DFT results

1. H-covered 4H-SiC(000-1), neutral N atom on Si's site, 0.98 nm² cell: r2SCAN+rVV10 (remark: includes a rearrangement of the surface; the dopant has lost some of that site's bonds; charges from the smooth valence density) Bader charge of the N atom (in the second atomic layer) -0.86 e, Bader charge of the N atom (in the fourth atomic layer) -0.71 e
2. HfZrO4 (space group P21), interstitial N, an ordered alloy: DFT (r2SCAN) Bader charge of the N atom (defect charge +3) 0.34 e, Bader charge of the N atom (defect charge +1) -0.23 e, Bader charge of the N atom (defect charge 0) -0.51 e, Bader charge of the N atom (defect charge -1) -0.91 e, Bader charge of the N atom (defect charge -3) -1.65 e
3. substrate-free 1L 2H-WS₂ with one N adatom: hybrid DFT (HSE06) (remark: the same atoms are lower as another defect; such sites, shapes and spins missed their lab check) Bader charge of the N atom (charge 0) -1.03 e, net spin moment (charge -1) 0.0 μB, distance from the N atom to its nearest neighbour, S (charge -1) 1.48 Å, height of the N atom above the sheet's outer atomic plane (charge -1) 1.49 Å, Bader charge of the N atom (charge -1) -1.39 e